DFT results

According to r²SCAN+rVV10, a free-standing (111) slab of monoclinic (P21/c) ZrO2 with 5 cation layers (4 O per face in a 49 Å² surface unit cell, each replaced with 2 F) (remark: not checked against measurements) has a surface energy (mean of both faces, relative to the crystal and free HF and H2O at 0 K) of -0.85 J/m^2, an energy measured from bulk monoclinic (P21/c) and reservoirs of free HF and H2O at 0 K of -261.8 meV per cation, a reaction energy relative to the bare film per O replaced by 2 F, consuming HF and releasing H2O (negative if favorable) of -1.860 eV, an absolute electrostatic potential energy difference between the vacuum regions on either side of the slab of 0.00 eV and an ionisation energy change ΔIE from the bare film (bulk band-edge reference, two-face average) of 2.58 eV.
According to HSE06 on r²SCAN+rVV10 geometries, a free-standing (110) film of 6 cation layers cut from tetragonal (P42/nmc) HfO2 (indexed on a 3.6 × 3.6 × 5.2 Å cell, with 2 × (O replaced by NH) on each face per 26 Å² cell) (remark: not checked against measurements; it may have no barrier to the lower form; only metastable) has a surface energy (mean of both faces, relative to the crystal and free NH3 and H2O at 0 K) of 3.02 J/m^2 and an energy measured from bulk monoclinic (P21/c) and reservoirs of free NH3 and H2O at 0 K of 972.2 meV per cation.
According to PBEsol on r²SCAN+rVV10 geometries, a free-standing (010) slab of monoclinic (P21/c) Hf0.5Zr0.5O2 with 6 cation layers (Hf and Zr planes interleaved one by one, -3% applied biaxial strain, both faces bare) (remark: not checked against measurements) has a surface energy (mean of both faces, relative to the equally strained crystal) of 1.40 J/m^2, a total energy referenced to the zero-strain bulk monoclinic phase (space group P21/c) of 412.4 meV per cation, a parent-crystal energy at the film's strain, referenced to the bulk monoclinic P21/c phase at zero strain of 48.6 meV per cation and an absolute electrostatic potential energy difference between the vacuum regions on either side of the slab of 0.04 eV.